{"compound": "NbRu₄Al₃", "space_group": "Pmmm, No. 47", "method": "PBEsol", "K_0 [GPa]": 229}
{"compound": "Ca₃MgCu₂", "space_group": "P4/mmm, No. 123", "system": "biaxial ε_∥ = +0.5%, (100) plane", "method": "HSE06", "electronic density of states near the Fermi level (within about 0.2 eV) [states/eV per atom]": 0.675}
{"compound": "SiGe", "space_group": "Fmmm", "system": "at 2 GPa", "method": "M06-SX", "calculated direct gap E_g,dir [eV]": 0.455}
{"compound": "AgZn₂GaS₄", "space_group": "I4̄2m, No. 121", "method": "PBEsol", "stiffness matrix element C33 [GPa]": 97.13, "stiffness matrix element C44 [GPa]": 38.63, "VRH Poisson's ratio": 0.334, "isotropic aggregate V_P [km/s]": 5.025, "shear sound speed (polycrystalline) [km/s]": 2.507, "Debye temperature from elastic constants [K]": 308.2}